Calculated properties

| crystal | case | method | remark | result |
|---|---|---|---|---|
| β-Si₃N₄(0001) (NH₂: 6.0/nm², NH: 6.0/nm²) | reaction N-H* + N-Ta(NH2)4* → (N)2Ta(NH2)3* + NH3 (condensation; following N-H* + TaCl5 → N-TaCl4* + HCl and then N-TaCl4* + NH3 → N-TaCl3(NH2)* + HCl and then N-TaCl3(NH2)* + NH3 → N-TaCl2(NH2)2* + HCl and then N-TaCl2(NH2)2* + NH3 → N-TaCl(NH2)3* + HCl and then N-TaCl(NH2)3* + NH3 → N-Ta(NH2)4* + HCl; the grafted Ta is bonded to one NH of the surface), 1.50 nm² surface cell | transition-state theory on r2SCAN+rVV10 | not checked against measurements; may be largely strain | barrier-crossing rate constant at 100 °C expressed as log10(k/s⁻¹) -2.9; barrier-crossing rate constant at 200 °C expressed as log10(k/s⁻¹) 0.0; barrier-crossing rate constant at 300 °C expressed as log10(k/s⁻¹) 1.9; barrier-crossing rate constant at 400 °C expressed as log10(k/s⁻¹) 3.2 |
| Si(100)-(2×1):H, one H per surface dimer atom | reaction Si-H* + VO(OiPr)3 → Si-VO(OiPr)2* + iPrOH (ligand exchange on a hydrogen-ended surface), surface cell area 1.18 nm² | transition-state theory on HSE06-D3(BJ)//r2SCAN+rVV10 with a ωB97M-V cluster correction | not checked against measurements; crowded by its periodic images | log10 of the rate coefficient in s⁻¹ for crossing the barrier out of the adsorbed state at 100 °C -9.9; log10 of the rate coefficient in s⁻¹ for crossing the barrier out of the adsorbed state at 200 °C -5.1; log10 of the rate coefficient in s⁻¹ for crossing the barrier out of the adsorbed state at 300 °C -2.0; log10 of the rate coefficient in s⁻¹ for crossing the barrier out of the adsorbed state at 400 °C 0.2 |